Simulation summary

r2SCAN+rVV10 on rescaled rev-vdW-DF2 geometries predicts that In in place of one Ti atom 4.2 Å below the Si-terminated C49-TiSi2(021) surface (axes a < c < b) (remark: the same calculation in rev-vdW-DF2 missed its lab check on pure metals; the real surface would probably be partly covered by its own adatoms) has a ΔE for host + InH3(g) → host with In in place of one Ti + 3/2 H2(g) + Ti(s) of 3.46 eV.
r2SCAN+rVV10 predicts that an interstitial H atom close to the interface of amorphous Al2O3 with single-layer WSe2 (z = 3.3 Å into a-Al2O3 (z = 0 at interface 2), nearest bonded atoms 1 O at q = +1 and 2 Al at q = -1) (remark: one site in one model; includes a wider rearrangement of the stack; the same calculation in HSE06 missed its lab check) has an ε(+1/-1) − E_VBM (monolayer WSe2) of 0.98 eV.
PBE0-D3(BJ)/SMD//B3LYP-D4 gives the aqueous cleavage of the Nb-N bond of NbO(OH)2-NHNbO(OH)2 (a cluster model of the oxidised surface of a nitride of Nb) by HF (3 further explicit waters, etchant at 1 mol/L, a path on which the metal first binds the new group) (remark: this method missed its lab check; in ωB97M-V/SMD it lies below a neighboring minimum, so is no barrier from that side; includes the metal's uptake of water; the metal may hold too few waters; forms with a further bridge, which can be much lower, were left out) a relative Gibbs energy of TS2 (hydrogen transfer, 25 °C, separated reactants as zero) of -40.8 kJ/mol.
HSE06 ΔSCF on r2SCAN geometries predicts that a pair made of substitutional nitrogen on the oxygen site and the hydrogen interstitial (N_O–H_i) in rhombohedral perovskite LaAlO3 (charge 0, atom: N with 1 H at 1.01 Å, 2 Al at 1.96 Å and 4 La at 2.49 to 3.00 Å, part of the defect) (remark: such values missed their lab check) has a ΔE_B(N 1s) relative to N_O (q = -1) of 1.85 eV.
HSE06 ΔSCF on r2SCAN geometries gives the O atom (of those within 4 Å) whose 1s level changes most at an O vacancy holding one H (charge -1; with two electrons trapped on metals) in amorphous InZnO_x (In/Zn = 1/5) (remark: not checked against measurements; a learned potential made the glass; most sites may ionize in a larger cell; some sites include a lasting rearrangement of the glass; most sites are probably less stable than at charge +1) a 1σ scatter in ΔE_B(O 1s) over 19 sites of 0.31 eV.
LDA on r2SCAN+rVV10 geometries predicts that a polar Pca2_1 Hf0.5Zr0.5O2(001) slab between the (110) faces of two molybdenum electrodes shorted together (8 cation layers thick, ordered alloy under +1% biaxial strain, bcc Mo strained to match the film, abrupt interfaces, single domain, polarization relative to cubic fluorite) (remark: not checked against measurements) has an out-of-plane electric field E_film (negative if opposed to the polarization P) of -1.0 MV/cm.
TASK predicts that missing O atom near the interface of a HfO2 film on GaN(0001) (amorphous HfO2 on GaN(0001) (Ga face), interface no. 1, 0.8 Å from the interface into the HfO2, nearest neighbours 1 Ga + 2 Hf) (remark: one site in one model; a metastable level in HSE06; includes a wider rearrangement of the stack; not converged with the cell's size; a lower structure may be missing; the same calculation in HSE06 missed its lab check) has a defect transition level (+2/+1) above E_V of GaN of 1.53 eV.
r2SCAN+rVV10 gives the ligand transfer O* + SO2Cl2 → O-SO2Cl* + Cl*, which hands Cl to a top Sc atom (originally bonded to 5 O) on bare bixbyite Sc2O3(111) (1.67 nm² cell) (remark: not checked against measurements) an adsorption energy of the unreacted molecule (negative = exothermic) of -0.92 eV.
LAK on r2SCAN geometries gives an O atom (of a hydroxyl; neighbours Zn at 1.90 Å (which has 4 O), Zn at 2.06 Å (4 O), In at 2.32 Å (6 O); H at 1.008 Å; 1.01 Å from the defect) at interstitial H (charge +1; as a hydroxyl; nearest metals Zn at 2.4 Å, Zn at 2.6 Å, Zn at 2.8 Å, Ga at 2.9 Å and In at 3.0 Å) in amorphous indium gallium zinc oxide with an atomic ratio of In:Ga:Zn = 1:1:2 (remark: such values missed their lab check; a learned potential made the glass; includes a lasting rearrangement of the glass) a C_Q(¹⁷O) of -3.99 MHz and an electric field gradient asymmetry parameter of 0.13.
GGA-PBEsol predicts that Mo migration in bulk fcc Rh (remark: the same calculation in r2SCAN missed its lab check) has an E(substitutional Mo) − E(most stable Mo state there) of 0.00 eV and an E(Mo_Rh + V_Rh pair) − E(most stable Mo state there) of 1.97 eV.
DFT-LDA predicts that Pca2₁ ZrO2 with 6.25% Al on cation sites and 3.12% H on anion sites (at zero stress, one Zr30Al2O62H2 SQS realization, spatially uniform switching, roles of polar and spacer layers exchanged) (remark: the same calculation in r2SCAN+rVV10 missed its lab check; real films switch at far lower fields) has an intrinsic coercive field from the maximum slope of the switching path, forward of 8.5 MV/cm and an intrinsic coercive field from the maximum slope of the switching path, backward of 6.0 MV/cm.
HSE06//r2SCAN+rVV10 gives the reaction H2O(g) → O(surface) + H2(g) on dimerized Ge(100)-(2×1) surface with one H per dimer atom, after 6.3 O/nm² are adsorbed (1.28 nm² slab cell) (remark: r2SCAN+rVV10 missed its lab check on metals; a rebuilt layer, which a real surface needn't reach) a coverage-averaged reaction energy, 0 → this coverage of 0.04 eV.
DD-RSH-CAM predicts that the gold interstitial (Au_i) in ZnTe [No. 216] (remark: a lower state may be missing; spin-orbit coupling matters here, and is left out; less sure for a partly filled d or f shell; a charge may not be stable; this method missed its lab check) has a (+1/0) donor level above the valence band of 1.98 eV, a donor ionization energy (+1/0) of 0.82 eV, an acceptor ionization energy (0/-1) of 2.16 eV and a (0/-1) acceptor level below the conduction band of 0.65 eV.
LAK on r2SCAN geometries gives α-Ga2O3 (R-3c) with Ge at 3.12% of the Ga positions and a dopant density of 1.3 × 10²¹ /cm³ (neutral dopants in a periodic supercell, undoped r2SCAN lattice parameters, without SOC) (remark: not checked against measurements) an E_F − E_C of 1.250 eV.
optB88-vdW//rev-vdW-DF2 predicts that Si2H6 adsorbed on the CO-precovered Si-terminated NiSi2(111) surface (7.8 CO/nm²) (slab cell with a surface area of 1.15 nm²) (remark: the same calculation in rev-vdW-DF2 missed its lab check on clean surfaces; the surface itself rearranges; the layer rearranges into a lower form than its reference; the layer has a lower arrangement that the search missed; the layer is metastable) has an energy of adsorption (negative = exothermic) of -0.63 eV and a shift in adsorption energy vs. the clean surface (positive if weaker) of -0.20 eV.
r2SCAN ΔSCF on r2SCAN+rVV10 geometries gives an O atom (in C2CoNO3; bonded to N) of reacted Co(CO)3(NO) (split into C2CoNO3 (on Ir) and CO (on Ir)) on bare Ir(111) (coverage 0.98 per nm²) (remark: its lab check passed, but had no case like this; other products may be lower) a BE(O 1s) relative to the Fermi edge with single-line experimental calibration of 531.30 eV.
r2SCAN+rVV10 gives Pca2₁ ZrO2 with 6.25% Y on cation sites and 3.12% Cl on anion sites (fully relaxed, single Zr30Y2O62Cl2 SQS) a cell volume normalised by the number of cation sites of 34.79 Å3 and an avg. polar displacement of anions vs. ideal fluorite lattice sites of 0.304 Å.
HSE06 ΔSCF on r2SCAN geometries predicts that a pair made of substitutional fluorine on the oxygen site and substitutional yttrium on the hafnium site (F_O–Y_Hf) in ordered Hf0.5Zr0.5O2 [No. 7] (polar orthorhombic phase, Hf and Zr in alternate (001) planes, charge -2, on the O site with 2 Zr at 2.04 to 2.16 Å and 1 Hf at 2.13 Å, atom: Zr with 6 O at 2.09 to 2.53 Å and 1 F at 2.18 Å, 2.2 Å from the defect) (remark: such values missed their lab check, which had only other elements) has a Zr 3d core-level shift relative to the perfect crystal of -2.28 eV.
HISS gives a regular Si-Si bond near the SiO2/Si0.75Ge0.25(001) interface with Si0.75Ge0.25 strained to Si (1.5 Å into the Si0.75Ge0.25 from interface 1, at a site bonded to 1 O + 3 Si, Fermi level at the VBM of Si0.75Ge0.25) (remark: one site in one model; not checked against measurements) an E_f(+2) vs. as-built neutral site of 1.55 eV and an E_f(0) vs. as-built neutral site of 0.00 eV.
HSE06//r2SCAN+rVV10 predicts that the removal of one surface atom as H2O(g) on originally adsorbate-free amorphous Al2O3 following an uptake of 2.7 HBr per nm² (1.11 nm² slab cell) (remark: not checked against measurements; a rebuilt layer, which a real surface needn't reach; an upper bound; one patch of a glass that a learned potential made) has a minimum removal energy over the sites sampled, any ligands coming from the surface of 2.16 eV.
ωB97M-V//ωB97X-D3(BJ) gives the reactant complex of the gas-phase abstraction Rh(EtCp)(cod) + H → Rh(cyclo[C(CHCH3)CHCHCHCH])(cod) + H2 (doublet; cod: 1,5-cyclooctadiene) (remark: not checked against measurements) a 298 K enthalpy referenced to the isolated reactants of -90.2 kJ/mol.
HSE predicts that Zn on Al's site next to Zr on Al's site in wurtzite AlN [P63mc] (charge -1, spin 1/2, about Cs symmetry, nucleus: Al with 4 N at 1.82 to 1.90 Å, 3.14 Å from the atom with the most spin, mean of 2 alike) (remark: the isotropic part lacks core polarization) has a smallest-magnitude principal value of the ²⁷Al hyperfine tensor of 3.05 MHz, an intermediate-magnitude principal value of the ²⁷Al hyperfine tensor of 3.17 MHz and a principal ²⁷Al hyperfine coupling of largest magnitude of 5.92 MHz.
r2SCAN+rVV10 predicts that TMSDMA on the clean Ag(111) surface (adsorbed without dissociation, 0.87/nm²) has a q_ads (Bader, net) of -0.01 e and a work function change upon adsorption of -0.85 eV.
HSE06 on r2SCAN geometries predicts that an In atom (bonded to 6 O; 2.63 Å from the defect) at interstitial H (charge +1; as a hydroxyl; nearest metals Ga at 2.3 Å, In at 2.6 Å, In at 2.8 Å, Ga at 3.1 Å and In at 3.2 Å) in amorphous In-Ga-Zn oxide (In:Ga:Zn = 2:1:1) (remark: such values missed their lab check, which had only other elements; a learned potential made the glass; includes a lasting rearrangement of the glass) has a ¹¹⁵In quadrupolar coupling constant C_Q of 127 MHz.